At the HSE06 hybrid DFT level, C on O's site next to Ti on Hf's site in HfZrO4 (Pc) (polar orthorhombic phase, Hf and Zr in alternate (001) planes, charge +1, spin 1/2, on the O site with 2 Hf and 1 Zr at a mean 2.11 Å, about C1 symmetry, nucleus: Zr with 6 O at 2.03 to 2.28 Å and 1 C at 2.59 Å, 2.59 Å from the atom with the most spin) (remark: not checked against measurements; this charge is never the stable one) shows a ⁹¹Zr quadrupole coupling constant CQ of -52.7 MHz and an EFG asymmetry parameter η of 0.35. At the PBEsol on HSE06 geometries level, Y_La in hexagonal La₂O₃ (P3̄m1, No. 164) (charge -1, spin 1/2, about Cs symmetry, nucleus: Y with 7 O at 2.22 to 2.95 Å, part of the defect, 5.22 Å from the atom with the most spin) (remark: the defect's images may have set the spin's place) shows an atomic spin population (Voronoi partitioning) of 0.058 electrons. At the rev-vdW-DF2 level, the reaction Al(hfac)I2* → AlI2* + hfac* on Al/Cu-terminated η2-CuAl(001) (axes b < c < a) (hfac: hexafluoroacetylacetonate) (remark: this method puts whole depositions too far uphill) shows a ΔEr (each adsorbed species calculated separately) of 0.14 eV. At the r2SCAN meta-GGA level, Cu₃Sn (Pmmn, No. 59) (D0a, b < c < a, (001)[010] shear, other stress components relaxed) shows a lowest vibrational frequency of a small supercell strained 12.2% in shear (rigid translations removed, imaginary shown as negative) of 1.68 THz. At the r²SCAN+rVV10 level, SiF4 adsorbed on bare monoclinic HfO2(001) (coverage 0.95 per nm², intact) (remark: the surface is metastable, as it has a lower form; at best metastable, as a reacted form is lower in r2SCAN+rVV10; a bond of the surface opens) shows a d_min(F_ads-Hf_surf) of 2.20 angstrom, a d_min(Si_ads-O_surf) of 1.64 angstrom and a largest Si-F bond length change upon adsorption of 0.163 angstrom. At the r²SCAN on r²SCAN+rVV10 geometries level, Ge dopant on the Ga sublattice at the (213̄0)-plane 180° domain wall in wurtzite GaN (kinked IDB*, kink spacing 2½ cells, migrating by kink motion, charge state +1, one defect per 87 Å² of wall) (remark: not checked against measurements) shows a ΔE‡ for motion of the undefected domain wall, same area of wall of 1.135 eV. According to HISS, amorphous indium zinc oxide (In:Zn = 1:1 in atomic ratio) with interstitial fluorine (remark: a learned potential made the glass; not checked against measurements; a lower hop is often missed; one hop doesn't show how mobile it is) has a spread (standard deviation) across sites of the lowest one-hop diffusion barrier of F, charge -1 of 0.49 eV. According to HSE06-D3(BJ)//r²SCAN+rVV10, the etch step (*N)SiF3 + HF(g) → *NH + SiF4(g) (HF breaking the last Si-N back bond; once the site has reacted with 2 HF; the site also has a dative bond to *NH2) on amorphous Si3N4 with 4.3 NH2 and 4.3 NH per nm² (at the Si that starts bonded to F at 1.61, F at 1.61, F at 1.63, N at 1.73 and N at 2.15 Å, whose 1.73 Å bond breaks, 1.16 nm² cell) (remark: r2SCAN+rVV10 missed its lab check on barriers; a barrierless path may exist; its edge-sharing tetrahedra may be unusually reactive; one patch of a glass that a learned potential made; one site of one small amorphous model; the saddle covers only part of the step; the surface is metastable, as it has a lower form) has an activation energy from the adsorbed state of 1.46 eV, an ETS (relative to separated reactants) of 0.62 eV and an energy barrier for the reverse reaction, starting from an intermediate of 1.76 eV.